Computed values

SnCd₇ (P4/mmm), +4.5% shear strain between [001] and [100] by MACE-MPA-0 (machine-learned potential) => energy relative to the unstrained cell -0.359 meV/atom, shear stress -0.102 GPa
CuRuNb₂ (P4/mmm), -3% uniaxial strain along [001] by revTPSS => density of states within about 0.2 eV of the Fermi level 0.801 states/eV per atom, mean Fermi velocity 2.892 10⁵ m/s